At the rVV10 level, SiH3BrClF [Pnma, #62] (remark: doubtful) shows an orientationally averaged effective hole mass (harmonic average) of 3.151 m₀.
According to r²SCAN, BeK4AsP [R3m, #160] (remark: doubtful) has an orientationally averaged effective hole mass (harmonic average) of 2.833 m₀.
According to TASK, Al2MgSiO6 [R-3, #148] has an orientationally averaged effective hole mass (harmonic average) of 1.901 m₀.
At the r²SCAN level, C7H5BrSe2 [P21, #4] shows an orientationally averaged effective hole mass (harmonic average) of 1.867 m₀.
At the GGA-PBEsol level, the barium tin telluride Ba2SnTe3 [P-3m1, #164] (remark: doubtful) shows an orientationally averaged effective hole mass (harmonic average) of 0.614 m₀.
At the GGA-PBEsol level, the lead titanium oxide Pb2TiO4 [I4/mmm, #139] (same cell size and shape as Ca2TiO4) shows an orientationally averaged effective hole mass (harmonic average) of 0.360 m₀.
According to r²SCAN, SnGe3Se3Te [Amm2, #38] (remark: doubtful) has an orientationally averaged effective hole mass (harmonic average) of 0.110 m₀.
At the r2SCAN+SOC level, MgCs2Br2Cl2 [I4/mmm, #139] (remark: doubtful) shows an orientationally averaged effective hole mass (harmonic average) of 2.384 m₀.
According to SOGGA11, C8H6IN [P-1, #2] has an orientationally averaged effective hole mass (harmonic average) of 2.404 m₀.
According to GGA-PBEsol, Al2In3P3As2 [R3m, #160] ((0001) plane strained biaxially by -3.6%) has an orientationally averaged effective hole mass (harmonic average) of 0.165 m₀, a strain-induced change in total energy of 30.15 meV/atom and an average in-plane stress (tensile positive) of -5.721 GPa.
At the r²SCAN level, Mg2MoO5 [Cmcm] (at 15 GPa) shows an orientationally averaged effective hole mass (harmonic average) of 1.534 m₀.
At the r2SCAN+D3(BJ) level, Zr2PdS6 [P-1] (on the lattice of Ti2PdS6) (remark: doubtful) shows an orientationally averaged effective hole mass (harmonic average) of 0.859 m₀.
According to r²SCAN, the lanthanum copper zirconium sulfide La3CuZrS7 [P63, #173] has an orientationally averaged effective hole mass (harmonic average) of 1.562 m₀.
According to r2SCAN+D3(BJ), C2H6Hg [P21/c, #14] (same cell size and shape as C2H6Zn) (remark: doubtful) has an orientationally averaged effective hole mass (harmonic average) of 1.216 m₀.
At the AK13 level, RbCaH3 [Pm-3m] (+0.8% biaxial strain in the (001) plane) (remark: doubtful) shows an orientationally averaged effective hole mass (harmonic average) of 2.347 m₀.
At the LDA level, demicheleite-(Cl) (bismuth sulfochloride) shows an orientationally averaged effective hole mass (harmonic average) of 0.621 m₀.
At the TPSS level, IrTeBr [C2/m, #12] shows an orientationally averaged effective hole mass (harmonic average) of 0.837 m₀.
At the GGA-PBEsol level, pyrite platinum pernitride ((001)-plane biaxial strain: +1.6%, cell clamped out of plane) (remark: doubtful) shows an orientationally averaged effective hole mass (harmonic average) of 0.238 m₀.
At the GFN1-xTB (tight binding) level, B6P5As [Cm, #8] (shear strain of +1.12% between the [001] and [010] directions) shows an orientationally averaged effective hole mass (harmonic average) of 0.229 m₀, a strain-induced change in total energy of 0.667 meV/atom and a τ of 1.571 GPa.
At the GGA-PBEsol level, Ga2S2Te [I41md, #109] ((110) plane strained biaxially by -3%) shows an orientationally averaged effective hole mass (harmonic average) of 0.434 m₀ and an average in-plane stress (tensile positive) of -1.834 GPa.
At the GGA-PBEsol level, the lanthanum molybdenum oxide La2MoO6 [I-42m, #121] (remark: doubtful) shows an orientationally averaged effective hole mass (harmonic average) of 2.115 m₀.
At the r²SCAN level, the Na-Ba-Cd-Bi compound NaBaCdBi [F-43m, #216] shows an orientationally averaged effective hole mass (harmonic average) of 0.699 m₀.
At the LDA level, Sc2CF2 [R-3m, #166] (shear strain of +2.25% between the [11-20] and [0001] directions) (remark: doubtful) shows an orientationally averaged effective hole mass (harmonic average) of 1.020 m₀.
At the PBEsol+D3 level, the silver aluminum gallium selenide Ag2AlGaSe4 [I-4, #82] shows an orientationally averaged effective hole mass (harmonic average) of 0.278 m₀.
At the GGA-PBEsol level, Sr4SeTe3 [Cmmm] (+1.2% uniaxial strain along [100]) shows an orientationally averaged effective hole mass (harmonic average) of 0.355 m₀, a strain-induced change in total energy of 0.699 meV/atom and a uniaxial stress (+ tensile, − compressive) of 0.580 GPa.
According to SCAN+rVV10, AgGaS2 [P3m1] (+1.5% uniaxial strain along [11-20]) (remark: doubtful) has an orientationally averaged effective hole mass (harmonic average) of 0.573 m₀.
At the r2SCAN-L level, the sodium palladium iodide Na2PdI6 [R-3, #148] shows an orientationally averaged effective hole mass (harmonic average) of 0.609 m₀.
According to rVV10, Pd2TeSeO6 [Cm] (+2% uniaxial strain along [010], other dimensions held) (remark: doubtful) has an orientationally averaged effective hole mass (harmonic average) of 2.466 m₀.
At the r²SCAN level, monoclinic zinc tungstate (remark: doubtful) shows an orientationally averaged effective hole mass (harmonic average) of 1.611 m₀.
At the WC level, Zn2HgS2Te [Cm] (on the lattice of Cd2HgS2Te) (remark: doubtful: the gap is so narrow that the bands may be inverted) shows an orientationally averaged effective hole mass (harmonic average) of 0.108 m₀.
At the rev-vdW-DF2 level, As2S2Se [R-3m, #166] ((0001)-plane biaxial strain: +1.5%, cell clamped out of plane) shows an orientationally averaged effective hole mass (harmonic average) of 0.418 m₀, a strain-induced change in total energy of 4.203 meV/atom and an average in-plane stress (tensile positive) of 2.102 GPa.
At the r²SCAN level, GaMg2SbN4 [Pmc21, #26] (remark: doubtful) shows an orientationally averaged effective hole mass (harmonic average) of 1.503 m₀.